| Crystal | System | Method | Remark | Result |
|---|---|---|---|---|
| ZrCp(NMe2)3 adsorbed on Si(100)-(2×1), with one OH and one H on each dimer, and every OH on the same side of the row | adsorbed without dissociation, 0.85/nm² | r2SCAN+rVV10 | at best metastable, as a reacted form is lower in r2SCAN+rVV10 | shortest hydrogen bond (O-H···N, from the surface's H to the acceptor) 1.53 Å; largest change in Zr-N bond length on adsorption 0.098 Å; largest change in Zr-C bond length on adsorption -0.043 Å; largest change in C-N bond length on adsorption 0.013 Å |
| Si(OH)(OtBu)3 adsorbed on α-cristobalite SiO2(101) with 4.9 single silanols per nm² | coverage 0.61 per nm², intact | r2SCAN+rVV10 | - | shortest hydrogen bond (O-H···O, from the surface's H to the acceptor) 1.67 Å; largest change in C-O bond length on adsorption 0.021 Å; largest change in Si-O bond length on adsorption 0.020 Å; largest change in O-H bond length on adsorption 0.020 Å |